Simulation summary

r2SCAN meta-GGA run on a-In2O3, O atom (bonded to 3 In; 3.05 Å from the defect) at an O vacancy holding one H (charge +1; as H on metal; the missing O was bonded to 3 In; nearest metals In at 2.0 Å, In at 2.2 Å, In at 2.5 Å, In at 3.2 Å and In at 3.7 Å) (remark: not checked against measurements; a learned potential made the glass; without the cell's charged background, about 0.2 eV higher per unit of positive charge; with the core hole its sign may differ) finished: initial-state O 1s binding-energy shift (relative to its element's mean in the defect-free film) = 0.15 eV, initial-state O 1s binding-energy shift (relative to the same atom without the defect) = 0.11 eV
HSE06 on r2SCAN+rVV10 geometries run on ytterbium-doped wurtzite AlN (25% of cation sites), stress-free, one quasi-random Al36Yb12N48 cell, lowest unconstrained path found for polarization reversal in 48 formula units (remark: not checked against measurements) finished: switching barrier = 63.1 meV per formula unit
HISS run on beta-silicon nitride, substitutional Nb on the Si site, net spin 0 μB at charge +1 and 1 μB at charge 0 (remark: such values missed their lab check) finished: emission width at 0 K (electron capture at charge +1) = 0.57 eV, emission width at 0 K (hole capture at charge 0) = 0.57 eV
B3LYP-D4/C-PCM run on second transition state in the aqueous cleavage of the Zn-O bond of Zn(OH)(H2O)2-OGa(OH)2(H2O) (a cluster model of an oxide of In, Ga, Zn or Sn, such as IGZO or ITO) by HF with H3O⁺, 3 further explicit waters, etchant at 1 mol/L, its parts already together, a path on which the metal first binds the new group; at this point: Zn-O breaks finished: Zn-O distance (bond to the leaving group) = 2.711 Å, magnitude of the imaginary frequency = 93 cm-1
DFT (PBEsol) run on Ru at the coincidence interface of Cu(111) with Al-terminated α-Al2O3(0001), one solute atom per 0.72 nm², matched at 13:4 surface cells, rotated by 13.9°, Al2O3 strained by -4.2% and -4.2% (remark: not checked against measurements; an idealized interface, with no sites tried inside the Al2O3; the cell's two interfaces act on each other across the thin layer) finished: segregation energy from a substitutional site in bulk Cu (negative if bound) (most stable site) = -0.21 eV
B2GP-PLYP-D3(BJ)//ωB97X-D3(BJ) run on SF5⁺ + F + 2e⁻ channel in electron ionization of gaseous SF6 (remark: not checked against measurements) finished: thermochemical threshold energy at 0 K = 13.94 eV
DD-r2SCAN run on monoclinic HfO2 (P21/c), Cr on Hf's site, net spin 2 μB at charge 0 and 3 μB at charge -1 (remark: such values missed their lab check) finished: emission width at 0 K (electron capture at charge 0) = 0.63 eV
harmonic transition-state theory on optB88-vdW//rev-vdW-DF2 run on HCN* → CN* + H* on the Si-terminated CoSi2(111) surface (remark: the same calculation in rev-vdW-DF2 missed its lab check on barriers) finished: log10 of the forward rate constant in s⁻¹ (200 °C) = 1.9, log10 of the forward rate constant in s⁻¹ (300 °C) = 3.9, log10 of the forward rate constant in s⁻¹ (400 °C) = 5.4, log10 of the backward rate constant in s⁻¹ (300 °C, per site at unit coverages) = 5.3, log10 of the reaction probability per collision from the gas (300 °C) = -2.4
optB88-vdW//rev-vdW-DF2 run on dissociation step *Al(CH3)I2 → *AlI2 + *CH3 on the (111) facet of Al3Sc terminated by both Al and Sc (remark: the same calculation in rev-vdW-DF2 missed its lab check) finished: activation barrier from the adsorbed reactant = 1.00 eV, energy of the transition state relative to the gas-phase reactant = -1.23 eV
PBEsol on r2SCAN+rVV10 geometries run on freestanding ZrO2 membrane with (001) faces and 6 cation layers, derived from the polar oIII polymorph (Pca2_1), polar axis c, with 1 × (O replaced by 2 F) on each face per 27 Å² cell, faces named by its polarization as cut (remark: not checked against measurements) finished: energy of the crystal that it was cut from relative to the bulk monoclinic (P21/c) phase = 52.3 meV per cation
PBEsol on rescaled r2SCAN geometries run on copper dialuminide (I4/mcm), Ti_Al–Ti_Al defect pair, θ phase structure, 96-site supercell, 2.72 Å apart, on lattice sites 2.69 Å apart, sharing no host neighbours (remark: not checked against measurements; may not be converged with the k-mesh) finished: binding energy (positive if they attract) = -0.017 eV
HSE06 on r2SCAN geometries run on amorphous indium gallium oxide with an atomic In:Ga ratio of 1:1, In atom (bonded to 5 O; 2.83 Å from the defect) at interstitial H (charge +1; as a hydroxyl; nearest metals In at 2.6 Å, In at 2.7 Å, Ga at 2.8 Å, In at 2.8 Å and Ga at 2.9 Å) (remark: such values missed their lab check, which had only other elements; a learned potential made the glass) finished: quadrupole coupling C_Q of ¹¹⁵In = 303 MHz
HSE06 hybrid DFT run on polar orthorhombic (Pca21) Hf0.5Zr0.5O2 with Te on 3.12% of the cation sites, stress-free, one quasi-random Zr16Hf15TeO64 cell (remark: not checked against measurements) finished: mean optical permittivity = 4.62
HISS run on 4H-SiC (P63mc), Ta on Si's site, on the quasi-cubic site of Si, net spin 0 μB at charge +1 and 1 μB at charge 0 finished: mass-weighted displacement ΔQ between the charge states (+1/0) = 1.50 amu^½ Å, largest displacement of an atom between the charge states (+1/0) = 0.10 Å
r2SCAN + T-matrix and Boltzmann transport run on wurtzite InN (P63mc), Mg on In's site, charge -1, no free-carrier scattering, 1e20 defects/cm³ (remark: this method missed its lab check on dopants that give free carriers; the defect's scattering is probably a little low) finished: lattice thermal conductivity at 300 K (perpendicular to c) = 65.8 W/(m K), lattice thermal conductivity at 300 K (along c) = 70.3 W/(m K)
HSE06-D3//r2SCAN+rVV10 run on AlMe3 adsorbed on amorphous Al2O3 with 7.2 OH per nm², coverage 0.90 per nm², intact (remark: not checked against measurements; one small patch, and a learned potential made the glass; the surface is metastable, as it has a lower form; at best metastable, as a reacted form is lower in r2SCAN+rVV10; a bond of the surface opens) finished: adsorption energy (against half a free Al2Me6 molecule) = -1.41 eV
RPBE//rev-vdW-DF2 run on AlCl/NiAl(110), Al/Ni-terminated surface, 0.94 nm² cell (remark: not checked against measurements; a forced packing, past saturation) finished: mean adsorption energy per adsorbate (negative if bound) (12.8 per nm²) = -0.80 eV
r2SCAN-D4//ωB97X-D3(BJ) run on gas-phase dissociative ionization e⁻ + Ru(C2Me2)(CO)3 → Ru(CO)3⁺ + MeC≡CMe + 2 e⁻, C2Me2: 2-butyne (remark: not checked against measurements) finished: thermochemical threshold energy at 0 K = 9.75 eV
harmonic transition-state theory on rev-vdW-DF2 run on reaction Rh(acac)(CO)* → Rh(CO)* + acac* on Si-terminated MnP-type RhSi(011) (axes b < a < c), acac: acetylacetonate (remark: this method missed its lab check on barriers) finished: log10 of the forward rate constant in s⁻¹ (200 °C) = 2.0, log10 of the forward rate constant in s⁻¹ (300 °C) = 3.9, log10 of the forward rate constant in s⁻¹ (400 °C) = 5.2, log10 of the backward rate constant in s⁻¹ (300 °C, per site at unit coverages) = 4.9
HSE06 on r2SCAN geometries run on non-crystalline In–Ga–Zn oxide with [In]:[Ga]:[Zn] = 1:1:2, O atom (bonded to 2 In, 1 Ga and 1 Zn at 1.94 to 2.23 Å), defect-free, quenched sample 3 (remark: such values missed their lab check; a learned potential made the glass) finished: quadrupole coupling C_Q of ¹⁷O = -3.81 MHz
PBEsol + Boltzmann transport with a constant mean free path run on AlPd2Y (P6_3/mmc), r2SCAN structure (remark: not checked against measurements) finished: transverse orbital magnetoresistance Δρ/ρ (averaged over three axes, with field times mean free path at 100 T nm) = 2.2 %, transverse orbital magnetoresistance Δρ/ρ (averaged over three axes, with field times mean free path at 1000 T nm) = 44 %, longitudinal orbital magnetoresistance Δρ/ρ (averaged over three axes, with field times mean free path at 100 T nm) = 1.2 %, longitudinal orbital magnetoresistance Δρ/ρ (averaged over three axes, with field times mean free path at 1000 T nm) = 18 %
RPBE//r2SCAN+rVV10 run on gaseous InF(C2H5)2 (remark: only r2SCAN+rVV10 has a lab check's verdict) finished: dimerisation energy (per dimer, negative if bound) = -1.24 eV
ωB97M-V//ωB97X-D3(BJ) run on gas-phase dissociative ionization e⁻ + AlH(NHMe) → AlH⁺ + NHMe + 2 e⁻ (remark: not checked against measurements) finished: thermochemical threshold energy at 0 K = 10.79 eV
transition-state theory on rev-vdW-DF2//r2SCAN+rVV10 (no better than guessing on published processes) run on bare Mo(110) versus amorphous Si3N4 with surface densities of 4.3 nm⁻² NH2 and 4.3 nm⁻² NH, initial uptake of MoCl5 after the inhibitor butyl(dimethylamino)dimethylsilane (100 Pa; a full layer wherever it stays), precursor at 10 Pa (remark: this method missed its lab check on sticking probabilities; first steps on ideal surfaces, not a film's selectivity; one patch of a glass that a learned potential made; the limits are for a further step that takes 1 s or no time; the slab has a lower form; this approach missed its lab check on selectivity; uptake on Mo(110) is rough; uptake on Si3N4 may be too high) finished: lower limit of log10 of the uptake rate on Mo(110) over that on Si3N4 (550 °C) = 0.4, upper limit of log10 of the uptake rate on Mo(110) over that on Si3N4 (550 °C) = 1.4